DFT results

With r2SCAN + a wind-force scattering model, we obtain for the exchange of a solute Ga atom with a neighboring Al vacancy in aluminum (space group Fm-3m) (jump distance 2.83 Å, fractional displacement (0, 0.5, 0.5)) (remark: this method missed its lab check) an electron-wind coefficient K, the wind's effective charge times the resistivity (negative if pushed along the electron flow) (current along the jump) of -138 μΩ cm. Calculations on the exchange of a solute Al atom with a neighboring Ir vacancy in iridium (space group Fm-3m) (jump distance 2.72 Å, fractional displacement (0, 0.5, 0.5)) with LAK + a wind-force scattering model (remark: the same calculation in r2SCAN missed its lab check; its sign is often wrong in transition metals) yield an electron-wind coefficient K, the wind's effective charge times the resistivity (negative if pushed along the electron flow) (current along the jump) of 47 μΩ cm. Calculations on the jump of one solute Re atom into a neighboring Ru vacancy in Ru (space group P63/mmc) (2.64 Å jump with fractional vector 0.33, 0.67, 0.5) with RPBE + a wind-force scattering model (remark: the same calculation in r2SCAN missed its lab check; its sign is often wrong in transition metals) yield an electron-wind coefficient K, the wind's effective charge times the resistivity (negative if pushed along the electron flow) (current along the jump) of 183 μΩ cm. With RPBE + a wind-force scattering model, we obtain for the exchange of a solute Sn atom with a neighboring Ta vacancy in tantalum metal (space group Im-3m) (jump distance 2.86 Å, fractional displacement (0.5, 0.5, 0.5)) (remark: the same calculation in r2SCAN missed its lab check; its sign is often wrong in transition metals) an electron-wind coefficient K, the wind's effective charge times the resistivity (negative if pushed along the electron flow) (current along the jump) of 103 μΩ cm. With PBEsol + a wind-force scattering model, we obtain for the jump of one solute Ta atom into a neighboring Mo vacancy in Mo (space group Im-3m) (2.73 Å jump with fractional vector 0.5, 0.5, 0.5) (remark: the same calculation in r2SCAN missed its lab check; its sign is often wrong in transition metals) an electron-wind coefficient K, the wind's effective charge times the resistivity (negative if pushed along the electron flow) (current along the jump) of 83 μΩ cm. Calculations on the jump of one host Cu atom into a neighboring Cu vacancy in Cu2Al3 (space group P-3m1) (4.1 Å jump with fractional vector 1, 1, 0) with PBEsol + a wind-force scattering model (remark: the same calculation in r2SCAN missed its lab check; the jump passes through an intermediate minimum) yield an electron-wind coefficient K, the wind's effective charge times the resistivity (negative if pushed along the electron flow) (current along the jump) of -91 μΩ cm. Calculations on the exchange of a solute W atom with a neighboring Ag vacancy in elemental silver (space group Fm-3m) (jump distance 2.9 Å, fractional displacement (0, 0.5, 0.5)) with r2SCAN + a wind-force scattering model (remark: this method missed its lab check; the functionals differ widely; not relaxed in its magnetic state) yield an electron-wind coefficient K, the wind's effective charge times the resistivity (negative if pushed along the electron flow) (current along the jump) of -530 μΩ cm. With RPBE + a wind-force scattering model, we obtain for a single Si self-diffusion hop by the vacancy mechanism in lutetium monosilicide (space group Cmcm) (jump distance 3.75 Å, fractional displacement (0, 0, -1)) (remark: the same calculation in r2SCAN missed its lab check; its sign is often wrong in transition metals) an electron-wind coefficient K, the wind's effective charge times the resistivity (negative if pushed along the electron flow) (current along the jump) of -125 μΩ cm.